DFT results

L12 LaPb3 (Pm-3m), (111) surface, 11.5 Å film / WC (remark: doubtful) / D(E) averaged from about 0.2 eV below to about 0.2 eV above EF 0.803 states/eV per atom